Simulation summary

Ga7 La3 Pd4 (C2/m, No. 12) by r2SCAN+rVV10 => density 8.13 g/cm³, energy above competing phases 60 meV/atom, cohesive energy 4.49 eV/atom, states at Fermi level 0.45 per eV per atom
LaIrO4 (P21/c) by r2SCAN => largest atomic moment 0.67 μB, magnetisation 0.00 T, lead of parallel spins over the best other order -99 meV per magnetic atom
Ca1 Pb1 Te2 (P4/mmm, No. 123), neutral vacant Pb site by r2SCAN+rVV10 with the RPA's correction => energy of a vacancy of Pb with the RPA's correction 2.35 eV
La6MoO12 (R-3) by HSE06 => energy of formation -3.26 eV per atom
Ge1 O56 V16 Zr7 (R-3, No. 148) by r2SCAN => bulk modulus 23 GPa
In1 N4 P1 Zn2 (Pmn2_1, No. 31) by r2SCAN+rVV10 => density 6.05 g/cm³, energy above competing phases -25 meV/atom, cohesive energy 4.11 eV/atom
O64 Si31 V1 (C2, No. 5) by r2SCAN => volume 14.4 Å³ per atom
Ag8 Bi1 Ga7 S32 Zn16 (I-42m, No. 121) by r2SCANh => energy of formation -0.80 eV per atom
Er3Zn7Ga4 (C2/m), (51-2) surface by r2SCAN => work function 4.17 eV
Al3 Mn1 Ni4 (Im-3m, No. 229), (111)-oriented surface by r2SCAN => surface energy 2.14 J/m²
Hf4 N3 (R3m, No. 160), native N interstitial by r2SCAN => binding energy of one added N atom 3.87 eV, volume that one added N atom takes up 0.4 Å³, change of the cell's net moment with one N atom added -4.64 μB
Co3 Zr7 (P6_3mc, No. 186) by r2SCAN => net moment 0.00 μB per atom
Ag8Ga8TeSe7S8 (P1), (1-21) surface by r2SCAN => surface energy 0.39 J/m²
Ca1 Hf1 Ir2 (P4/mmm, No. 123) by r2SCAN => net moment 0.00 μB per atom
BaY7Mo8F48 (R-3) by r2SCAN => calculated band gap 0.00 eV
Ga2 Ge1 Mg1 N4 (I-42m, No. 121), (110)-oriented surface by r2SCAN (remark: from the mean of two faces 0.9 eV apart) => semilocal electron affinity 3.43 eV, semilocal ionisation energy 6.02 eV
Cu3 O6 Pb1 (Cmmm, No. 65) by r2SCAN => net moment 0.00 μB per atom
hcp Sc (P63/mmc) by r2SCAN => shear modulus 37 GPa, Young's modulus 92 GPa [experiment: shear modulus = 29.1 GPa (α, close-packed hexagonal, 300 K), Young's modulus = 75.2 GPa (α, hcp, 300 K)]
Mn5Ge3 (P63/mcm) by r2SCAN => volume 14.1 Å³ per atom
Sc1 Te4 Zr4 (I4/m, No. 87) by r2SCAN+rVV10 => volume 25.2 Å³ per atom
Co5 Ti1 (Cmmm, No. 65), (131)-oriented surface by r2SCAN => adsorption energy of H2O by r2SCAN -0.89 eV
Cu2ZnSiTe2S2 (Fmm2) by derived from HSE06, and from the study of doping limits (r2SCAN+rVV10, against HSE06's band edges) => span between the two doping limits 0.50 eV
La16 O16 Os1 S8 Se3 (Cm, No. 8), (023)-oriented surface by r2SCAN => surface energy 0.73 J/m²
Ca1 Ga1 Zn3 (I4mm, No. 107), (112)-oriented surface by r2SCAN (remark: on the Ga side of (112), next to Ca and Zn) => barrier to splitting adsorbed H2 in r2SCAN 0.63 eV, barrier to splitting gaseous H2 in r2SCAN 0.54 eV, energy of H2's fragments side by side in r2SCAN -0.38 eV, transition-state energy for splitting H2 in r2SCAN 0.54 eV